Calculated properties

Task: estimate the MGGAC result for Mg1 Nb2 Ni3 in P4/mmm (under biaxial strain of +1.6% in the (001) plane).
Answer: density of states within about 0.2 eV of the Fermi energy 0.768 states/eV per atom

Task: estimate the r2SCAN+rVV10 result for MnCo7 in Fm-3m.
Answer: density of states within about 0.2 eV of the Fermi energy 0.623 states/eV per atom, spin polarisation in the vicinity of the Fermi level -57.35 % and largest on-site spin moment 3.354 Bohr magnetons

Task: estimate the mBEEF result for Ag1 Rh1 Ti4 in P4/mmm.
Answer: density of states within about 0.2 eV of the Fermi energy 0.542 states/eV per atom

Task: estimate the mBEEF result for Ga3 Sr2 Zn1 in Pmm2.
Answer: density of states within about 0.2 eV of the Fermi energy 0.574 states/eV per atom

Task: estimate the AM05 result for Pd5 Sb1 Sc1 in P4/mmm.
Answer: density of states within about 0.2 eV of the Fermi energy 0.208 states/eV per atom

Q: What does PBEsol give for Ru3 Ti4 W1 in P4/mmm (at the lattice parameters of Ti4WCo3) (remark: doubtful)?
A: The density of states within about 0.2 eV of the Fermi energy is 0.547 states/eV per atom.

Task: estimate the LAK result for As1 Ba1 Ga1 Rh2 in I4mm.
Answer: density of states within about 0.2 eV of the Fermi energy 0.256 states/eV per atom

Task: estimate the HSE06 result for Ge in Cmcm.
Answer: density of states within about 0.2 eV of the Fermi energy 0.379 states/eV per atom and average electron speed at the Fermi level 15.99 10⁵ m/s

Task: estimate the BEEF-vdW result for In2 Se1 in Cmcm (at the lattice parameters of In2Te).
Answer: density of states within about 0.2 eV of the Fermi energy 0.190 states/eV per atom

Q: What does r2SCAN give for A15 V3Pt (uniaxial [110] strain of +1.5%)?
A: The density of states within about 0.2 eV of the Fermi energy is 1.370 states/eV per atom, the E(ε) − E(0) is 2.414 meV per atom and the uniaxial normal stress (compression negative) is 3.808 GPa.

Task: estimate the MS0 result for Al1 Pt2 Si1 Sr1 in I-4m2.
Answer: density of states within about 0.2 eV of the Fermi energy 0.441 states/eV per atom

Q: What does LDA give for Fe1 Ir2 Rh1 in I-4m2 (under 2 GPa)?
A: The density of states within about 0.2 eV of the Fermi energy is 1.188 states/eV per atom, the average electron speed at the Fermi level is 4.038 10⁵ m/s, the spin polarisation in the vicinity of the Fermi level is -6.92 % and the largest on-site spin moment is 1.493 Bohr magnetons.

Task: estimate the r2SCAN result for Al3 Mo1 Pt1 Ti1 in Amm2.
Answer: density of states within about 0.2 eV of the Fermi energy 0.285 states/eV per atom

Q: What does r2SCAN+rVV10 give for Al2 Ni4 Y1 Zr1 in P-6m2?
A: The density of states within about 0.2 eV of the Fermi energy is 0.691 states/eV per atom.

Q: What does HSE06 give for Mg2 N2 Zr1 in P-3m1?
A: The density of states within about 0.2 eV of the Fermi energy is 0.202 states/eV per atom.

Task: estimate the WC result for Ag1 Ru3 Ti4 in Pmmm.
Answer: density of states within about 0.2 eV of the Fermi energy 0.697 states/eV per atom

Task: estimate the PBEsol result for Al2 As1 Bi3 Ga2 in P3m1 (at the lattice parameters of Ga2Al2AsSb3).
Answer: density of states within about 0.2 eV of the Fermi energy 0.077 states/eV per atom

Task: estimate the HSE03 result for Ba1 Se2 Te1 in P4mm (under biaxial strain of -1% in the (001) plane) (remark: doubtful: the k-mesh, or the interpolation on it, may be too coarse).
Answer: density of states within about 0.2 eV of the Fermi energy 0.170 states/eV per atom

Q: What does WC give for Y2Ir2In in Immm?
A: The density of states within about 0.2 eV of the Fermi energy is 0.686 states/eV per atom.

Task: estimate the LDA result for Al1 Au1 Zr1 in P63/mmc (uniaxial strain ∥ [11-20]: +3%, transverse dimensions constant).
Answer: density of states within about 0.2 eV of the Fermi energy 0.882 states/eV per atom

Task: estimate the mBEEF result for Al1 As1 Ga3 N3 in Pm (under biaxial strain of -2.4% in the (001) plane).
Answer: density of states within about 0.2 eV of the Fermi energy 0.057 states/eV per atom

Task: estimate the PBEsol result for P2 W1 in Cmc21.
Answer: density of states within about 0.2 eV of the Fermi energy 0.181 states/eV per atom

Q: What does PBEsol give for Au1 Hf2 V1 in P4/mmm (at the lattice parameters of Ti2VAu)?
A: The density of states within about 0.2 eV of the Fermi energy is 0.887 states/eV per atom, the average electron speed at the Fermi level is 3.797 10⁵ m/s, the orientationally averaged unscreened plasma frequency is 5.451 eV, the Drude plasma frequency for light polarized in the basal plane is 5.570 eV, the c-axis Drude plasma frequency is 5.205 eV and the ρ × λ (directional average) is 7.906 10⁻¹⁶ Ω m².

Q: What does PBEsol+SOC give for NiB in P63/mmc?
A: The density of states within about 0.2 eV of the Fermi energy is 0.586 states/eV per atom.